Calculated properties

compound  space group  theory  result
monoclinic Rb3GdI4Br2  C2, No. 5  r2SCAN+rVV10 shifted to the HSE06 gap  photon energy at which the direct absorption coefficient reaches 1 μm⁻¹ 4.62 eV; calculated optical absorption onset relative to Eg 0.10 eV; photon energy at which the direct absorption coefficient reaches 10 μm⁻¹ 5.70 eV; optical absorption coefficient for vertical transitions at a wavelength of 589 nm 0.00 per μm; limiting efficiency of a 0.5-micrometre-thick solar cell based on the direct absorption spectrum 0.0 %
rhombohedral NaSr3SbO6  R-3c, No. 167  r2SCAN shifted to the HSE06 gap  refractive index in the long-wavelength limit 1.81; high-frequency dielectric constant 3.26; optical constant n at 589 nm 1.83; optical anisotropy Δn in the long-wavelength limit 0.009; Δn(589 nm) 0.010; Vd 45
orthorhombic YTiGe4  Amm2, No. 38  r2SCAN  real part ε1 of the complex permittivity for 633 nm light 5.7; imaginary part of the dielectric function at 633 nm 21
orthorhombic Mn2FeGa3  Cmce, No. 64  r2SCAN  V/N 14 A^3/atom